Simulation summary

* reaction of MoCl$_4$ with PH$_3$ to form Mo(PH$_2$)Cl$_3$ and HCl in the gas phase: ωB97X-D3(BJ) transition-state entropy relative to the separated reactants at 298 K and 1 bar for the triplet pathway -137.3 J/(mol K), change in zero-point energy on going from the free reactants to the triplet transition state -3.3 kJ/mol
* bare wurtzite ZnO(10-10), surface O atom (bonded to H and 3 Zn; level with the adsorbate-free surface's top heavy atom) beside reacted HCOOH (split into CHO2 (on Zn) and H (on O)), coverage 0.75 per nm²: PBEsol ΔSCF on r2SCAN+rVV10 geometries (remark: other products may be lower) O 1s BE (vs. E$_{vac}$ of the adsorbate-free surface, one-point calibration to experiment) 537.62 eV, binding energy offset of the oxygen 1s photoemission peak from the substrate's own peak 2.00 eV
* TaB2 (P6/mmm), La migration by the vacancy mechanism, on Ta's site, paired with a vacancy of Ta: optB86b-vdW on r2SCAN geometries (remark: the same calculation in r2SCAN missed its lab check) extrinsic diffusion activation energy (fixed vacancy concentration) 5.82 eV
* a-InGaZnO (In:Ga:Zn = 1:2:1), O atom (bonded to 3 Ga; to 2 Ga and 1 Zn without the defect; 1.64 Å from the defect) at an O vacancy with one H 3.9 Å away (charge -1; as H on metal; the missing O was bonded to 2 Ga and 1 Zn; the metals nearest to the vacant site are Ga at 1.3 Å, Ga at 2.1 Å, In at 2.1 Å, Ga at 3.3 Å and Ga at 3.4 Å): DFT (r2SCAN) (remark: such values missed their lab check; a learned potential made the glass; metals trap two of the electrons, and in HSE06 such forms are almost never as stable as charge +1) ¹⁷O quadrupole coupling C_Q (eQV_zz/h) 6.19 MHz, electric field gradient asymmetry parameter 0.57
* reaction of Al(CH$_3$)$_2$Cl with CH$_3$CH$_2$OH to form Al(CH$_3$CH$_2$O)(CH$_3$)Cl and CH$_4$ in the gas phase: transition-state theory with Eckart tunneling on PW6B95-D3(BJ)//ωB97X-D3(BJ) (remark: the same calculation in ωB97M-V missed its lab check on rates; overstated, as the saddle lies below the reactants) log10 k at 100 °C (high-pressure limit, k in cm³ molecule⁻¹ s⁻¹) -12.2, log10 k at 200 °C (high-pressure limit, k in cm³ molecule⁻¹ s⁻¹) -12.8, log10 k at 300 °C (high-pressure limit, k in cm³ molecule⁻¹ s⁻¹) -13.2, log10 k at 400 °C (high-pressure limit, k in cm³ molecule⁻¹ s⁻¹) -13.4
* Ge(001)-(2×1), bare except at the reaction site, reaction SiCl3* → SiCl2* + Cl* (decomposition of an adsorbed fragment; the group's Cl moves to a surface Ge atom that is two bonds from its site, and its Si atom bonds to a surface Ge atom that is two bonds from its site) at the two atoms of one dimer (Ge-SiCl3 and Ge-Cl), 2.56 nm² cell: r2SCAN+rVV10 (remark: a state with two lone dangling bonds may have a lower, spin-polarized form) ΔE$_{ZPE}$ of the reaction 0.00 eV
* α-Al$_2$O$_3$ (#167), Li substituting for Al, charge -1, spin 1/2, about C1 symmetry, nucleus: O with 3 Al at 1.79 to 1.90 Å and 1 Li at 1.90 Å, 2.95 Å from the atom with the most spin: hybrid DFT (HSE06) principal component of A(¹⁷O) with the smallest absolute value 1.14 MHz, oxygen-17 hyperfine interaction tensor eigenvalue with the middle absolute value 1.16 MHz, largest-magnitude principal value of the ¹⁷O hyperfine tensor -9.87 MHz, core-polarisation term of the isotropic ¹⁷O HFCC 2.78 MHz
* W(CO)$_6$/O$_3$ process for W, W(CO)$_6$(g) + 6 O$_3$(g) → W(s) + 6 CO$_2$(g) + 6 O$_2$(g): CCSD(T) with measured sublimation enthalpies ΔH$_{rxn}$(298 K) -23.91 eV
* the reaction SiHI2* → SiHI* + I* on Ru/Si-terminated CsCl-type RuSi(110) precovered with 14.4 Si per nm², 0.97 nm² cell: harmonic transition-state theory on rev-vdW-DF2 (remark: this method missed its lab check on clean surfaces' barriers; the surface itself rearranges) log10 k$_b$ (s⁻¹ per site, unit coverages) at 300 °C 8.2
* As vacancy near the heterointerface of In$_{0.5}$Ga$_{0.5}$P grown pseudomorphically on GaAs(001), 2.1 Å into the GaAs from interface 1, at a site bonded to 4 Ga: hybrid DFT (HSE06) (remark: one site in one model) net spin magnetic moment in charge state +1 0.00 μ_B, d(Ga–Ga), shortest across the vacancy in the +1 charge state 2.98 Å
* ZrSi$_2$ (#63), Cr hopping between interstitial positions, axes c < a < b: RPBE on r2SCAN geometries (remark: not checked against measurements) in-plane migration barrier, (010) plane 3.40 eV, upper bound on the barrier to 3D long-range migration, E$_m$ 5.60 eV, transition-state solution energy of Cr, highest saddle, vs. elemental bulk Cr 3.81 eV
* aqueous reaction CH3C(O)OOH + H16GeOSi9 (SMILES [OH][Ge]12[SiH2][SiH]3[SiH2][SiH]([SiH2][SiH]([SiH2]3)[SiH2]1)[SiH2]2) → CH3COOH + H16GeO2Si9 (SMILES [OH][Ge]12[O][SiH2][SiH]3[SiH2][SiH]([SiH2][SiH]([SiH2]3)[SiH2]1)[SiH2]2), undissociated molecules at 1 mol/L in pure water, no explicit solvent: r2SCAN-D4/SMD//B3LYP-D4 (remark: checked against only a few measurements) reaction free energy at 25 °C -407.9 kJ/mol
* tetragonal (P42/nmc) HfO2 with Y on 3.12% of the cation sites and V on 3.12% of the cation sites, stress-free, one quasi-random Hf30YVO64 cell: DFT (PBEsol) (remark: the same calculation in r2SCAN+rVV10 missed its lab check; the tetragonal cell is distorted, and is tetragonal only on average; the cell is held, and may deform if free; linear only in small fields) mean static dielectric constant at fixed strain 34.7, lowest principal clamped static permittivity ε^S 20.0, ε$_2$^S (static, ε$_1$^S ≤ ε$_2$^S ≤ ε$_3$^S, principal values) 38.6, greatest principal value of the static relative permittivity tensor at zero strain change 45.5
* amorphous gallium zinc oxide with an atomic Ga:Zn ratio of 1:2, O atom (bonded to 1 Ga and 2 Zn; 3.68 Å from the defect) at an O vacancy (charge 0; the missing O was bonded to 1 Ga and 2 Zn; nearest metals Ga at 1.5 Å, Zn at 1.5 Å, Zn at 2.1 Å, Ga at 3.2 Å and Zn at 3.4 Å): DFT (r2SCAN) (remark: not checked against measurements; a learned potential made the glass; with the core hole its sign may differ) initial-state chemical shift of the O 1s binding energy from its mean in the defect-free film 0.22 eV, defect-induced initial-state shift in the O 1s binding energy of the same atom 0.12 eV
* amorphous indium gallium oxide with an atomic In:Ga ratio of 3:1, O atom (bonded to 3 In and 1 Ga; 2.66 Å from the defect) at an O vacancy holding one H (charge +1; as H on metal; the missing O was bonded to 2 In and 2 Ga; nearest metals Ga at 1.9 Å, In at 2.3 Å, Ga at 2.4 Å, In at 2.5 Å and Ga at 3.4 Å): DFT (r2SCAN) (remark: not checked against measurements; a learned potential made the glass; the structure isn't a minimum in HSE06; includes a lasting rearrangement of the glass; without the cell's charged background, about 0.2 eV higher per unit of positive charge; with the core hole its sign may differ) initial-state chemical shift of the O 1s binding energy from its mean in the defect-free film 0.10 eV, defect-induced initial-state shift in the O 1s binding energy of the same atom 0.13 eV
* (10$\bar{1}$0)-oriented LaCl$_3$ surface, top La atom (originally bonded to 8 Cl) carrying 1 NMe2 (the surface has 1 Cl fewer), 1.96 nm² cell: r2SCAN+rVV10 q$_{Bader}$(La) 2.11 e, Q$_{Bader}$(ligands, total) -0.59 e, outward displacement Δz of the lanthanum atom 0.12 Å, length of the shortest bond between La and a surface atom 2.90 Å, number of bonds anchoring the lanthanum atom to the surface that remain 7
* the aqueous cleavage of the Ge-Ge bond of Ge(GeH3)(OH)2-GeH3 (a cluster model of germanium) by water, 6 further explicit waters, in pure water, direct path with no adduct: LC-ωPBE-D3(BJ)/SMD//B3LYP-D4 (remark: this method missed its lab check; ωB97M-V's barriers for Ge and SiGe are far above those from measured etch rates) activation free energy at 25 °C (largest rise from the reactants or any earlier minimum) 141.8 kJ/mol, base-10 logarithm of the per-bond Eyring rate (s⁻¹) in neat water at 25 °C -12.0
* In$_2$O$_3$ (amorphous), O atom (of those within 4 Å) whose 1s level changes most at an O vacancy holding one H (charge +1): LAK ΔSCF on r2SCAN geometries (remark: not checked against measurements; a learned potential made the glass; without the cell's charged background, about 0.2 eV higher per unit of positive charge; some sites include a lasting rearrangement of the glass) average O 1s chemical shift from the mean oxygen binding energy in the defect-free film (21 sites) 0.07 eV, E$_b$(O 1s, lowest of 21 sites) − E$_b$(O 1s, defect-free film mean) -0.40 eV, O 1s chemical shift with respect to the average O 1s binding energy in the defect-free film, highest of 21 sites 0.75 eV, avg. ΔBE(O 1s) (10 sites bonded to 3 In, vs. mean O BE of the defect-free film) -0.07 eV, avg. ΔBE(O 1s) (11 sites bonded to 4 In, vs. mean O BE of the defect-free film) 0.20 eV
* HfF4(100), ligand transfer F* + AlCl(CH3)2 → Cl* + AlF(CH3)2, which hands Cl to a top Hf atom (originally bonded to 6 F), 1.52 nm² cell: ωB97M-V//r2SCAN+rVV10 (remark: r2SCAN+rVV10 missed its lab check on barriers; a higher saddle may lie on the way; a lower path may exist; a more strongly bound state lies off this path) effective barrier including desorption, defined as the largest rise from any state to a later state 1.82 eV
* a-HfO$_2$/a-InGa$_3$Zn$_2$O$_8$ stack, O atom (bonded to 1 H at 1.00 Å and 3 Hf at 2.17 to 2.31 Å; bonded to the added H; 3.3 Å into the amorphous HfO2 from the interface) at an O vacancy with added 2 H (charge +4; 1.0 Å into the amorphous HfO2 from the interface) in a stack: r2SCAN ΔSCF on HSE06 geometries (remark: atoms' shifts narrowly missed their lab check; one small model of the interface; includes a wider rearrangement of the stack; the passivant doesn't stay bonded at the defect) O 1s CLS vs. mean BE inside defect-free a-HfO$_2$ 1.98 eV
* Ti$_3$SiC$_2$ (#194), vacancy-mediated Os diffusion, on Si's site, paired with a vacancy of Si: DFT (r2SCAN) Q$_{Bader}$(Os), lowest-energy state -1.88 e, m_Os, lowest-energy state 0 μ_B, ground-state relaxation volume 5.7 Å3, shortest Os-Si distance in the lowest-energy state 2.46 Å, shortest Os-Ti distance in the lowest-energy state 2.58 Å
* zinc-blende GaAs (F-43m), Se on As's site next to interstitial H, charge +1, spin 1/2, about C3v symmetry, nucleus: Ga with 4 As at 2.44 to 2.45 Å, 5.86 Å from the atom with the most spin, mean of 3 alike: DD-PBE0 on HSE06 geometries (remark: this charge is never the stable one; the isotropic part lacks core polarization) isotropic hyperfine parameter a(⁶⁹Ga) 30.7 MHz, Ga-69 dipolar hyperfine constant A$_{dip}$ (A∥ = A$_{iso}$ + 2A_dip) 2.12 MHz
* gas-phase protolysis of the iridium hexafluoroacetylacetonate Ir(hfac)(CO)$_2$ by CH$_3$OH to Ir(CH$_3$O)(CO)$_2$ + enol Hhfac, Hhfac: hexafluoroacetylacetone (enol), hfac: hexafluoroacetylacetonate: PBE0-D3(BJ)//ωB97X-D3(BJ) (remark: the same calculation in ωB97M-V missed its lab check on transition metals' reaction enthalpies) enthalpy change from reactants to products at 298 K 140.0 kJ/mol
* gas-phase ligand-exchange reaction BHBr$_2$ + SiH$_4$ → BH$_2$Br + SiH$_3$Br: ωB97M-V//ωB97X-D3(BJ) Eckart tunnelling correction κ for the highest-energy TS at 100 °C 1.1, Eckart tunnelling correction κ for the highest-energy TS at 200 °C 1, Eckart tunnelling correction κ for the highest-energy TS at 300 °C 1, Eckart tunnelling correction κ for the highest-energy TS at 400 °C 1